Calculated properties

Crystal & Space group & Theory & Shear modulus of elasticity [GPa] & Young's modulus (Y) [GPa] \\
\hline
MgAuSb & F-43m, #216 & r²SCAN & 28 & 76 \\
Fe2MoAl & Fm-3m, #225 & r²SCAN & 94 & 236 \\
AgGe3Te4 & Pm, #6 & r²SCAN & 14 & 38 \\
HfSn2O6 & Pnnm, #58 & GGA-PBEsol & 93 & 242 \\
Zr15N16 & P-1, #2 & GGA-PBEsol & 158 & 392 \\
rock-salt CaSe & Fm-3m & r²SCAN & 36 & 88 \\
TmNiB4 & Pbam, #55 & r²SCAN & 158 & 380 \\
LuMgCuAs2 & P3m1, #156 & r²SCAN & 45 & 111 \\
HfZrN2 & R-3m & r²SCAN & 161 & 404 \\
Sr4Ti5Si4O22 & C2/m & r²SCAN & 64 & 168 \\
dicalcium stannate & Pbam, #55 & r²SCAN & 71 & 181 \\
Heusler ScPd2Al & Fm-3m & r²SCAN & 45 & 121 \\
Sc2SnTe4 & C2/m, #12 & r²SCAN+rVV10 & 21 & 54 \\
ordered Hf0.5Zr0.5S3 & Pm, #6 & r²SCAN+D4 & 25 & 62 \\
ordered Mg0.5Cd0.5Ag & Fm-3m, #225 & r²SCAN & 25 & 69 \\
ordered Mg0.2Zn0.8Se & I-4, #82 & r²SCAN+rVV10 & 26 & 69 \\
Sc3RhSi3 & Pnma & r²SCAN & 82 & 202 \\
NdCuS2 & P2_1/c, #14 & r²SCAN & 42 & 108 \\
HfW2O8 & P213 & r²SCAN+rVV10 & 33 & 90 \\
zinc tungsten oxide & P2/c, #13 & r²SCAN & 55 & 149 \\
Fe5AlSi4 & P4/mmm, #123 & GGA-PBEsol & 143 & 360 \\
Y5Nb2O12 & C2/m, #12 & r²SCAN+rVV10 & 74 & 192 \\
TbFe6Sn6 & Cmcm, #63 & r²SCAN & 66 & 163 \\
TbHf15Ti16Al16 & P-3m1, #164 & r²SCAN & 76 & 185 \\
ScOsP & R3, #146 & r²SCAN & 113 & 286 \\
CaAg2 & Imma, #74 & r²SCAN & 17 & 47 \\
HfCu4Au & F-43m, #216 & r²SCAN & 78 & 204 \\
InSbSe & P2_1/m, #11 & r²SCAN+rVV10 & 12 & 29 \\
Ti11RhB24 & R-3m & r²SCAN & 238 & 547 \\
Y3ThBi4 & Cmmm, #65 & r²SCAN+rVV10 & 37 & 94 \\
YRhO3 & Pnma, #62 & GGA-PBEsol & 74 & 198 \\
Tb5Se4 & R-3m, #166 & r²SCAN & 29 & 78 \\